Simulation summary

MgZn2O3 [Amm2], Al substituting for Zn (site 3 of 4), 1 in 8 by vdW-DF (remark: doubtful: it includes the strain energy of another functional's geometry) → substitution energy -1.96 eV
HfTi2VO8 [Cm] by GGA-PBEsol → largest spin moment on one atom 0.725 μB